First-principles data

| formula | space group | system | functional | Q_Bader(P), q = +1 [e] | Q_Bader(P), q = -1 [e] |
|---|---|---|---|---|---|
| ordered GeSe₀.₂₅S₀.₇₅ | P-1, No. 2 | P_Ge defect, ordered alloy, host site 2i (neighbors: 2 × S, 1 × Se, ⟨d⟩ = 2.47 Å) | r2SCAN+rVV10 | 0.73 | 0.21 |